Simulation summary

1. methylated amorphous SiO2 with 2.8 × 10¹⁴ Si-CH3/cm² and 1.4 × 10¹⁴ OH/cm² (SiOCH model), reaction O-H* + APTES → O-Si(OEt)2(C3H8N)* + EtOH (APTES = (3-aminopropyl)triethoxysilane), 1.45 nm² supercell: ωB97M-V//r2SCAN+rVV10 (remark: r2SCAN+rVV10 missed its lab check on barriers; one patch of a glass that a learned potential made; the slab may have a lower form) activation energy from the adsorbed state 1.24 eV, transition-state level, with the zero of energy at the separated reactants -0.25 eV
2. otherwise H-passivated Si(110) surface, reaction GeH3* + H* → GeH2* + H2(g) (elimination from an adsorbed fragment; the group's H leaves with the other site's H) at two bonded surface atoms (Ge-GeH3 and Ge-H), 1.25 nm² surface cell: HSE06-D3(BJ)//r2SCAN+rVV10 with a CCSD(T) cluster correction (remark: not checked against measurements; may be too high, as the path was followed without spin) activation energy 2.26 eV